Crystal  Space group  Theory  Number of 5s electrons per tin atom in filled states  Centre of gravity of the occupied Sn 5s states with respect to the Fermi energy [eV]  Number of 5p electrons per tin atom in filled states  Centre of gravity of the occupied Sn 5p states with respect to the Fermi energy [eV]
hexagonal Ir2 Rh1 Sn3 Y3  #189  r²SCAN  1.3  -7.86  2.8  -2.97